Simulation summary

KNaO [P4/nmm], temperature: 300, carriers: electrons, doping: 19 by DFT-r2SCAN => AMSET electron mobility along the second-best axis at 300 K 25 cm2/V·s, fraction of electron scattering due to polar phonons in the pure crystal at 300 K 99 %, polar optical phonon scattering rate of electrons in the pure crystal at 300 K 177.0 per ps, electron drift mobility μ computed using AMSET at a carrier density of 10¹⁹ cm⁻³ and 300 K 52 cm2/V·s, electrical conductivity σ calculated with AMSET for 10¹⁹ cm⁻³ electron doping at 300 K 84 S/cm, AMSET-calculated best-axis power factor (PF) at 300 K, maximized over electron concentration 2.8 μW/(cm K²)